optB88-vdW//rev-vdW-DF2 run on SiClI adsorbate on PtSi(011) with Si termination, indexed with axes b < a < c (remark: the same calculation in rev-vdW-DF2 missed its lab check) finished: formation energy (against HCl(g), SiH4(g), HI(g) and H2(g)) = -2.39 eV